Simulation summary

| compound | case | method | remark | result |
|---|---|---|---|---|
| reaction NH3* → NH2* + H* on Ru(0001) precovered with 1.3 dmbd per nm² | 1.59 nm² cell, dmbd: 2,3-dimethylbutadiene | RPBE//rev-vdW-DF2 | - | Ea from the adsorbed reactant 1.32 eV; reverse activation energy relative to the separately adsorbed products 1.38 eV |
| H-elimination step cyclo[CCHCH2CHCHCHCHCH]* → cyclo[CCCH2CHCHCHCHCH]* + H* on an Cu(111) slab | - | RPBE//rev-vdW-DF2 | - | Ea from the adsorbed reactant 1.13 eV |
| CH3C(CH)OH* → CH3C(CH)O* + H* on Ir(111) | - | optB88-vdW//rev-vdW-DF2 | the same calculation in rev-vdW-DF2 missed its lab check | Ea from the adsorbed reactant 0.54 eV |
| Mo(110) surface reaction cyclo[C(CCH)CCHCHCHCH](ad) → cyclo[C(C)CCHCHCHCH](ad) + CH(ad) | - | rev-vdW-DF2 | this method missed its lab check | Ea from the adsorbed reactant 1.12 eV |
| reaction Ti(cyclo[CCHCHCHCH])(Cp)* → Ti(Cp)* + cyclo[CCHCHCHCH]* on Al-terminated Al3Ti(110) | - | optB88-vdW//rev-vdW-DF2 | the same calculation in rev-vdW-DF2 missed its lab check | Ea from the adsorbed reactant 0.54 eV |
| the reaction Ti(CH3CH(CH3)O)2* → Ti(CH3CH(CH3)O)* + CH3CH(CH3)O* on N/Ti-terminated TiN(100) | - | RPBE//rev-vdW-DF2 | - | Ea from the adsorbed reactant 1.94 eV |
| elementary step SiHOCH(CH3)2* + * → SiOCH(CH3)2* + H* on C54-TiSi2(111) with Si termination | - | r2SCAN+rVV10//rev-vdW-DF2 | the same calculation in rev-vdW-DF2 missed its lab check | Ea from the adsorbed reactant 0.67 eV |
| bond-breaking step that turns adsorbed AlClI into adsorbed AlI plus chlorine adatom on Al/Ir-terminated IrAl(110) | - | RPBE//rev-vdW-DF2 | - | Ea from the adsorbed reactant 0.81 eV |
| SiBr2CH3* → SiBrCH3* + Br* on W(110) | - | rev-vdW-DF2 | this method missed its lab check; further bonds break past the saddle; the top lies below the separated reactants or products | Ea from the adsorbed reactant 1.73 eV |
| the reaction Hf(N(CH3)2)(NH)* → Hf(NH)* + N(CH3)2* on Hf/N-terminated HfN(100) | - | rev-vdW-DF2 | this method missed its lab check; the program warned about an electronic state | Ea from the adsorbed reactant 1.30 eV |
| CH3CH2CH* → CH3CH2C* + H* on the Al-terminated Al3Ta(110) surface | - | r2SCAN+rVV10//rev-vdW-DF2 | the same calculation in rev-vdW-DF2 missed its lab check | Ea from the adsorbed reactant 0.87 eV |
| the reaction OSiO* → SiO* + O* on Al-terminated γ-TiAl(110) | - | RPBE//rev-vdW-DF2 | - | Ea from the adsorbed reactant 0.30 eV |